First-principles data

Ca2Cu6P5 (space group I4/mmm), Te substituting for P (site 1 of 3), 10% Te | r2SCAN | a-axis length 3.940 Å | c-axis lattice parameter 27.05 Å | average of the 5 shortest interatomic distances from the doping site 2.768 Å | per-atom volume change ΔV/V$_0$ 7.841 %